compound & symmetry & system & functional & remark & result & experiment \\
\hline
Pt2NiGa & P4/mmm & - & DFT-r2SCAN & - & N(E) within ~0.4 eV of E_F 0.778 states/eV per atom & - \\
TiCo3Ni5 & Imm2 & - & DFT-PBEsol & - & mean atomic volume 10.8 Å3/atom & - \\
Cu3Au-type SnNi3 & - & lead dopant on a tin site (Pb_Sn), 1 in every 8 substituted & LAK & - & N(E) within ~0.4 eV of E_F 0.754 states/eV per atom & - \\
Li2MgSiSe3S & #8 & - & DFT-PBEsol & - & static relative permittivity 7.4 & - \\
BaLa2Co & R3m & (11-20) surface, 6.1 Å film & HSEsol & doubtful: it includes the strain energy of another functional's geometry & γ_surf 0.67 J m⁻² & - \\
Nb2CSi (11-20) surface & #194 & d_slab = 6.4 Å & r²SCAN+D3(BJ)+SOC & - & WF 3.97 eV & - \\
BiCaBaBr (10-11) surface & #166 & d_slab = 13.5 Å & HISS & doubtful: it includes the strain energy of another functional's geometry & γ_surf 0.45 J m⁻² & - \\
Fe5Si & #164 & tin dopant on a silicon site (Sn_Si), 1 in every 6 substituted & DFT-PBEsol & - & cell length a 3.956 Å; c-axis lattice parameter 4.851 Å; ⟨d⟩ from the doped site to its 8 NNs 2.525 Å; relative change in mean atomic volume 2.378 % & - \\
Ca2Au3Zn4Al & P-4m2 & neutral Al-on-Au antisite (5-fold site), 30-atom cell & SCAN+rVV10 & - & N(E) within ~0.4 eV of E_F 0.402 states/eV per atom & - \\
Ga3InZn4Mg2O12 & #6 & - & DFT (LDA) & - & average electron effective mass 0.22 m₀ & - \\
Li2SeI6 & #148 & 2D slab, 2L & HISS+SOC & - & calculated direct gap E_g,dir 2.465 eV & - \\
NiPtSr2O6 & #148 & palladium dopant on a nickel site (Pd_Ni), 1 in every 4 substituted & DFT-PBEsol & - & N(E) within ~0.4 eV of E_F 0.633 states/eV per atom & - \\
Hg2ZnSe3 & P3m1 & (11-20) surface, 10.5 Å film & PBEsol+D3(BJ) & - & E_vac − E_VBM 5.41 eV & - \\
HfRb2Cl6 (0001) surface & #148 & d_slab = 11.6 Å & WC & - & conduction band minimum below the vacuum level 2.79 eV & - \\
Ti2CN & #156 & neutral titanium vacancy (V_Ti) (site 5 of 6), 48-atom supercell, referenced to the pure elements & DFT-PBEsol & - & ΔE_f 5.98 eV & - \\
Hg5CdS2Se4 & #1 & - & DFT-r2SCAN & - & mean atomic volume 28.3 Å3/atom & - \\
Ca3SnSe4 & - & (110) film, about 12 Å thick ({100} on the underlying cubic axes) & DFT-HSE06 & - & calculated E_g 1.77 eV & - \\
V2ZrCaO8 (100) surface & #119 & d_slab = 10.5 Å & SG4 & doubtful: it includes the strain energy of another functional's geometry & γ_surf 0.41 J m⁻² & - \\
HgMgI2 & #194 & - & DFT-PBEsol & - & formation enthalpy -0.85 eV/atom & - \\
Nb2Ta2HfC5 & #166 & - & DFT-HSE06 & - & N(E) within ~0.4 eV of E_F 0.241 states/eV per atom & - \\
Cu2NiSc3 (010) surface & #65 & d_slab = 20.2 Å & r²SCAN+rVV10 & - & N(E) within ~0.2 eV of E_F 0.724 states/eV per atom & - \\
GeBiTe3 & #162 & 2D slab, 2L & rVV10 & - & cleavage energy 0.38 J m⁻² & - \\
monoclinic In2Ge2O7 & - & - & evGW0@r²SCAN & - & calculated widest gap in the density of states around E_F 4.029 eV; calculated energy separation between the highest filled and lowest empty states 4.029 eV & band gap 4.43 eV \\
HfCu2As2 & #164 & neutral interstitial lithium atom (Li_i), supercell of 30 atoms & HSE12 & - & N(E) within ~0.4 eV of E_F 0.168 states/eV per atom & - \\
CuInS2 & Pnma & (100) surface, 19.2 Å film & SOGGA & - & E_vac − E_VBM 5.65 eV & CuInS2 (I-42d): ionisation energy 5.05 eV \\
Cu2Mg2Ca & #12 & - & DFT-r2SCAN & - & cell length a 10.40 Å; b lattice parameter 4.061 Å; c-axis lattice parameter 5.211 Å; ρ 3.368 g/cm^3; average nearest-neighbor distance 2.649 Å; angle β between the conventional lattice vectors a and c 104.8 deg & - \\
In2SiO5 & P-1 & Ga substituting for In (site 4 of 4), 1 in 8 & DFT-HSE06 & doubtful: it includes the strain energy of another functional's geometry & substitution energy -0.58 eV & - \\
TiRh3 & Pm-3m & - & DFT-HSE06 & - & N(E) within ~0.4 eV of E_F 0.593 states/eV per atom & - \\
Y2Cu3Si & Fmmm & neutral Si vacancy, 36-atom cell & DFT-r2SCAN & - & N(E) within ~0.4 eV of E_F 0.585 states/eV per atom & - \\
FeLaBa2O6 & #225 & neutral oxygen vacancy (V_O), supercell of 30 atoms & r²SCAN+rVV10 & not the ground state & net spin magnetization integrated over the cell 9 μ_B; max. atomic spin moment m_s 3.112 μ_B & - \\
BaSrZrTaO6 & F-43m & - & DFT-PBEsol & - & polycrystalline shear wave velocity 3.506 km s⁻¹; Debye characteristic temperature from elastic data 485.6 K & - \\
MoW3Se7Te & #6 & neutral tellurium-on-selenium antisite (Te_Se) (site 4 of 7), 24-atom supercell, referenced to the pure elements & r²SCAN+D3(BJ) & - & ΔE_f 0.89 eV & - \\